MnPtGe (Pnma) | r2SCAN | shear modulus 36 GPa | Young's modulus 99 GPa
Pt₃SnO₈ (#6) | r2SCAN | shear modulus 46 GPa | Young's modulus 117 GPa
Mg6Rh3Sn (P4/mmm) | PBEsol | shear modulus 38 GPa | Young's modulus 97 GPa
ordered Ge₀.₅Si₀.₅Se₂ (#82) | r2SCAN | shear modulus 15 GPa | Young's modulus 37 GPa
ZrSe₂S (#11) | r²SCAN+rVV10 | shear modulus 23 GPa | Young's modulus 59 GPa
MgV₂F₆ (#12) | r2SCAN | shear modulus 21 GPa | Young's modulus 57 GPa
Te₄S (#5) | r²SCAN+rVV10 | shear modulus 12 GPa | Young's modulus 30 GPa
Co₄AlSi₆P (#215) | r2SCAN | shear modulus 67 GPa | Young's modulus 179 GPa
TlAgZn2As2Se4S2 (I222) | r2SCAN | shear modulus 15.9 GPa | Young's modulus 41 GPa
GeSi₂S₆ (#43) | r²SCAN+rVV10 | shear modulus 16 GPa | Young's modulus 39.4 GPa
Pb₃MgS₄ (#217) | r2SCAN | shear modulus 32 GPa | Young's modulus 81 GPa
Li₂ZrAlB₈ (#191) | r2SCAN | shear modulus 110 GPa | Young's modulus 258 GPa